{"compound": "SmRu2CP(112) surface", "space_group": "Cmcm, orthorhombic", "method": "RPBE", "barrier to splitting adsorbed N2 in RPBE [eV]": 2.48, "barrier to splitting gaseous N2 in RPBE [eV]": 2.16, "transition-state energy for splitting N2 in RPBE [eV]": 2.16, "adsorption energy of whole N2 in RPBE [eV]": -0.32}
{"compound": "HfO2: polar orthorhombic HfO2 with 1 Si, 1 Y and 1 H added, and 2 Hf removed, structure f190cc", "method": "PBEsol", "energy from the start [eV]": -0.07}
{"compound": "L12 WCo3(111) surface", "method": "DFT-PBE", "surface energy [J/m²]": 2.67}
{"compound": "GaN: GaN with 1 C, 1 Mg and 1 H added, and 1 Ga and 1 N removed, in charge state −1, structure 4cb7c2", "method": "DFT-r2SCAN", "energy from the start [eV]": -0.70}